C18H4F4N4O4 [#2] was studied in r2SCAN+D3(BJ) (remark: doubtful), where its electron effective mass equals 4.08 mₑ. Within LDA, IrLi2AgH6 [#164] is found to have an electron effective mass of 0.48 mₑ. MgC4O4 [#141] was studied in GGA-PBEsol, where its electron effective mass equals 1.55 mₑ. KInSe2 [I-42d] was studied in HSE, where its electron effective mass equals 0.28 mₑ. MnCsSb [#129] was studied in GGA-PBEsol (remark: doubtful), where its electron effective mass equals 0.57 mₑ. Sn2K2O5 [#12] was studied in GGA-PBEsol, where its electron effective mass equals 0.33 mₑ. Hf3SiO8 [#121] was studied in r²SCAN, where its electron effective mass equals 1.46 mₑ. C4H5NO3 [#19] (4 GPa) was studied in rVV10 (remark: doubtful), where its electron effective mass equals 4.80 mₑ. Within r²SCAN, LaNaK2F6 [#87] ((001)-plane biaxial strain: -1.5%) is found to have an electron effective mass of 0.56 mₑ. GeH3Cl [Cmc21] was studied in LDA, where its electron effective mass equals 0.55 mₑ. K3TeO3F3 [#146] ((0001)-plane biaxial strain: -3%) was studied in r²SCAN, where its electron effective mass equals 0.76 mₑ. Within r²SCAN, ZrAl2BaO6 [#14] (+2.4% biaxial (001) strain at constant perpendicular cell length) is found to have an electron effective mass of 0.49 mₑ. Within SCAN+rVV10, C3H12InN [#160] (remark: doubtful: it relaxed to a cell whose proportions differ from the given one's by over 8%) is found to have an electron effective mass of 2.97 mₑ. SnMg4SiO8 [#156] (ε_[1-100] = +1%, uniaxial) was studied in GGA-PBEsol, where its electron effective mass equals 0.41 mₑ. Within GLLB-SC, elpasolite Cs2NaYBr6 [Fm-3m] is found to have an electron effective mass of 1.15 mₑ. Ga2Zn3CdAg2S8 [#1] (ε_[010] = +3%, uniaxial) was studied in r²SCAN, where its electron effective mass equals 0.18 mₑ.